Calculated properties

The Zn_{Bi} defect in BiGaO₃ (bismuth gallium oxide) (#54) (1 in 8) was studied in r²SCAN (remark: doubtful: the moment doesn't fit the electron count, so bands are partly filled on this k-mesh), where its net magnetic moment of the simulation cell (spin only) equals 0.856 Bohr magnetons and its highest spin moment of any atom equals 0.121 Bohr magnetons. Within r2SCAN+SOC, the (010) surface of ScZrGa₄ intermetallic (#44) (13.1 Å film) is found to have a work function Φ of 4.35 eV. Within HSE, the (001) surface of NbMn₄P₂ (niobium manganese phosphide) (#136) (5.4 Å film) is found to have a computed VBM–CBM gap of 0.00 eV. The (101) surface of NbV₄Pt₅ intermetallic (#123) (10.7 Å film) was studied in r²SCAN, where its work function Φ equals 4.46 eV.